{"formula": "UOBr3 (uranium oxide tribromide)", "sg": "P4_2/mnm", "xc": "r2SCAN+rVV10", "mean Bader basin volume (U) [Å³]": 17.9, "mean Bader basin volume (O) [Å³]": 16.1, "mean Bader basin volume (Br) [Å³]": 38.2}
{"formula": "anatase-type ZrO2", "sg": "I41/amd", "xc": "r²SCAN", "mean Bader basin volume (Zr) [Å³]": 10.4, "mean Bader basin volume (O) [Å³]": 16.3}
{"formula": "C30H24Mo4N6Ni2O14", "sg": "P-1", "xc": "r2SCAN+rVV10", "mean Bader basin volume (N) [Å³]": 12.3, "mean Bader basin volume (H) [Å³]": 5.8, "mean Bader basin volume (Ni) [Å³]": 8.6, "mean Bader basin volume (Mo) [Å³]": 10.8, "mean Bader basin volume (C) [Å³]": 10.5, "mean Bader basin volume (O) [Å³]": 16.5}
{"formula": "TlMgMnCl6", "sg": "P-3", "xc": "r2SCAN+U+rVV10", "mean Bader basin volume (Tl) [Å³]": 25.8, "mean Bader basin volume (Mg) [Å³]": 5.5, "mean Bader basin volume (Mn) [Å³]": 11.2, "mean Bader basin volume (Cl) [Å³]": 30.2}
{"formula": "Sn3Se2Cl2", "sg": "C2/m", "xc": "r2SCAN+rVV10", "mean Bader basin volume (Sn) [Å³]": 23.5, "mean Bader basin volume (Se) [Å³]": 33.2, "mean Bader basin volume (Cl) [Å³]": 30.8}
{"formula": "Pb4SiO4Br4", "sg": "P2_1/c", "xc": "r²SCAN", "mean Bader basin volume (Pb) [Å³]": 25.0, "mean Bader basin volume (Si) [Å³]": 2.9, "mean Bader basin volume (O) [Å³]": 15.8, "mean Bader basin volume (Br) [Å³]": 36.3}
{"formula": "C19H18O3", "sg": "Cc", "xc": "r2SCAN+rVV10", "mean Bader basin volume (C) [Å³]": 10.1, "mean Bader basin volume (H) [Å³]": 6.5, "mean Bader basin volume (O) [Å³]": 14.2}
{"formula": "La2RuB10", "sg": "Pbam", "xc": "r²SCAN", "mean Bader basin volume (La) [Å³]": 18.9, "mean Bader basin volume (Ru) [Å³]": 15.7, "mean Bader basin volume (B) [Å³]": 8.8}
{"formula": "SrCaRu", "sg": "C2/m", "xc": "r2SCAN+rVV10", "mean Bader basin volume (Sr) [Å³]": 26.5, "mean Bader basin volume (Ca) [Å³]": 35.6, "mean Bader basin volume (Ru) [Å³]": 38.8}
{"formula": "Pd6CuGa2", "sg": "P4_2/mnm", "xc": "r²SCAN", "mean Bader basin volume (Pd) [Å³]": 15.8, "mean Bader basin volume (Cu) [Å³]": 10.5, "mean Bader basin volume (Ga) [Å³]": 11.6}
{"formula": "TaNb6V", "sg": "Cmmm", "xc": "r²SCAN", "mean Bader basin volume (Ta) [Å³]": 19.5, "mean Bader basin volume (Nb) [Å³]": 17.9, "mean Bader basin volume (V) [Å³]": 14.1}
{"formula": "Tm4Ni2InGe4", "sg": "C2/m", "xc": "r²SCAN", "mean Bader basin volume (Tm) [Å³]": 15.8, "mean Bader basin volume (Ni) [Å³]": 15.1, "mean Bader basin volume (In) [Å³]": 26.5, "mean Bader basin volume (Ge) [Å³]": 22.1}